DFT-PBEsol gives calcium copper nickel nitride (Ca2CuNiN2) [P42/mnm] a bulk modulus of 109 GPa.